First-principles data

MgF2(110), ligand transfer F* + SiHCl(CH3)2 → Cl* + SiHF(CH3)2, which hands Cl to a top Mg atom (originally bonded to 5 F), 1.58 nm^2 surface supercell by r2SCAN+rVV10 (remark: the ligand ends on another atom) => Cl-Mg distance in the product between the atoms that were meant to bond 3.79 Å